First-principles data

## Sr4NiRh2C5 (strontium nickel rhodium carbide) (space group No. 12)
DFT-r2SCAN results
absorption of a small sphere in water (400 to 700 nm): 19 μm²/μm³
absorption of a small sphere in water (700 to 1350 nm): 7.9 μm²/μm³

## Y3Mg2Ag3 intermetallic (space group No. 71)
DFT-r2SCAN results
absorption of a small sphere in water (400 to 700 nm): 29 μm²/μm³
absorption of a small sphere in water (700 to 1350 nm): 6.1 μm²/μm³

## MgAu5Zn intermetallic (space group No. 123)
DFT-r2SCAN results
absorption of a small sphere in water (400 to 700 nm): 24 μm²/μm³
absorption of a small sphere in water (700 to 1350 nm): 1.6 μm²/μm³

## Ti6NS2 (space group No. 12)
DFT-r2SCAN results
absorption of a small sphere in water (400 to 700 nm): 15 μm²/μm³
absorption of a small sphere in water (700 to 1350 nm): 4.4 μm²/μm³

## Nb6Ru2Al intermetallic (space group No. 12)
DFT-r2SCAN results
absorption of a small sphere in water (400 to 700 nm): 10 μm²/μm³
absorption of a small sphere in water (700 to 1350 nm): 3.1 μm²/μm³

## Ag3Au4Al2 intermetallic (space group No. 12)
DFT-r2SCAN results
absorption of a small sphere in water (400 to 700 nm): 20 μm²/μm³
absorption of a small sphere in water (700 to 1350 nm): 3.0 μm²/μm³

## Ca2RhIr4B4 (space group Fmmm)
DFT-r2SCAN results
absorption of a small sphere in water (400 to 700 nm): 16 μm²/μm³
absorption of a small sphere in water (700 to 1350 nm): 4.9 μm²/μm³

## Au2AgGa (space group P4/mmm)
DFT-r2SCAN results
absorption of a small sphere in water (400 to 700 nm): 18 μm²/μm³
absorption of a small sphere in water (700 to 1350 nm): 3.1 μm²/μm³

## BaPt2SnBi intermetallic (space group No. 11)
r2SCAN+rVV10 results
absorption of a small sphere in water (400 to 700 nm): 23 μm²/μm³
absorption of a small sphere in water (700 to 1350 nm): 5.5 μm²/μm³

## Hf4ZnC2P (space group No. 187)
DFT-r2SCAN results
absorption of a small sphere in water (400 to 700 nm): 15 μm²/μm³
absorption of a small sphere in water (700 to 1350 nm): 9.0 μm²/μm³

## Ti3Ni12Sn intermetallic (space group No. 123)
DFT-r2SCAN results
absorption of a small sphere in water (400 to 700 nm): 9.3 μm²/μm³
absorption of a small sphere in water (700 to 1350 nm): 2.1 μm²/μm³

## CaRhIr2Al4 intermetallic (space group No. 166)
DFT-r2SCAN results
absorption of a small sphere in water (400 to 700 nm): 19 μm²/μm³
absorption of a small sphere in water (700 to 1350 nm): 5.0 μm²/μm³